Calculated properties

[r²SCAN] Nb at the (10-12)[1-210] symmetric tilt grain boundary in hcp Ru, substituting for Ru 3.4 Å from the boundary plane, one solute atom per 0.69 nm² (remark: this method missed its lab check): segregation energy relative to a substitutional site in bulk Ru (negative = favorable segregation) = -0.16 eV
[r²SCAN] molybdenum at the coincidence-lattice interface between Ru(0001) and the Si-terminated (111) face of cubic 3C-SiC, one solute atom per 0.76 nm², matched at 4:3 surface cells, rotated by 30°, SiC strained by 1.4% and 1.4% (remark: not checked against measurements; an idealized interface, with no sites tried inside the SiC): segregation energy at the preferred site with respect to the substitutional position in bulk Ru (negative = exothermic) = -0.43 eV
[r²SCAN] Ni at the coincidence interface between Ru(0001) and β-Si₃N₄(0001), one solute atom per 1.58 nm², matched at 25:3 surface cells, rotated by 30°, Si3N4 strained by 2.6% and 2.6% (remark: not checked against measurements; an idealized interface, with no sites tried inside the Si3N4): segregation energy at the preferred site with respect to the substitutional position in bulk Ru (negative = exothermic) = -0.92 eV
[RPBE] Ta at the Ru/TiN coincidence phase boundary, (0001) plane of Ru against the Ti-terminated (111) plane of TiN, one solute atom per 1.01 nm², matched at 16:13 surface cells, rotated by 13.9°, TiN strained by 0.3% and 0.3% (remark: not checked against measurements; an idealized interface, with no sites tried inside the TiN): segregation energy at the preferred site with respect to the substitutional position in bulk Ru (negative = exothermic) = -0.16 eV
[GGA-PBEsol] interfacial Co at coincident Ru(0001)/TaN(0001) (WC type, Ta-terminated), one solute atom per 1.01 nm², matched at 16:13 surface cells, rotated by 13.9°, TaN strained by 2.2% and 2.2% (remark: not checked against measurements; an idealized interface, with no sites tried inside the TaN): segregation energy at the preferred site with respect to the substitutional position in bulk Ru (negative = exothermic) = -0.56 eV
[RPBE] interfacial W at coincident Ru(0001)/w-AlN(0001̄) (N-terminated), one solute atom per 0.76 nm², matched at 4:3 surface cells, rotated by 30°, AlN strained by 0.5% and 0.5% (remark: not checked against measurements; an idealized interface, with no sites tried inside the AlN): segregation energy at the preferred site with respect to the substitutional position in bulk Ru (negative = exothermic) = -0.34 eV